Calculated properties

[PBEsol0] cubic Ba2TiSnO6 (barium titanium tin oxide) (space group Fm-3m): theoretical bandgap = 5.28 eV
[HSE12] monoclinic Cs2In2As2O (space group C2/m), (010) facet, 10.8 Å thin film: electron affinity (EA) = 2.54 eV
[hybrid DFT (HSE06)] Y-Cu-Zn compound Y3Cu2Zn4, slab cut parallel to the (001) plane, approximately 8 Å thick, indexed in the ordered unit cell, with Sc on the outermost Y sites: theoretical bandgap = 0.00 eV
[SevenNet-0 (machine-learned potential)] triclinic NaCuZr2F11 (sodium copper zirconium fluoride) (space group P-1), neutral Ar interstitial, 30 atoms per supercell, pure elements as reference: E_form = 0.46 eV
[DFT (r2SCAN)] tetragonal Ti-Mo-Cu compound Ti5MoCu2 (space group I4/mmm), neutral Cu vacancy, 32 atoms/cell: greatest distance moved by any host atom = 0.147 Å
[DFT (r2SCAN)] orthorhombic La2MnIr4As3 (lanthanum manganese iridium arsenide) (space group C222), Pb replacing As (4-fold site), substitution level 1/9 (remark: not the ground state): density of states within about 0.4 eV of the Fermi energy = 0.502 states/eV per atom, spin polarization near EF = -9.78 %, net spin magnetisation per cell = 12.62 μ_B, largest on-site spin moment = 4.004 μ_B
[DFT (PBEsol)] CdO (space group Pm-3n), (110) surface, 8.8 Å film: ionization potential (IP) = 5.77 eV
[MACE-MPA-0 (machine-learned potential)] orthorhombic MgCu2SiTe4 (space group Pmn21): average volume per atom = 28.7 Å³/atom